Compound & Space group & Functional & Volume [Å³ per atom] \\
\hline
sodium indium chloride (NaInCl$_3$) & P-31m & r2SCAN+rVV10 & 30.7 \\
zirconium nickel germanide (ZrNi$_4$Ge$_2$) & P4$_2$/mnm & r2SCAN & 13.2 \\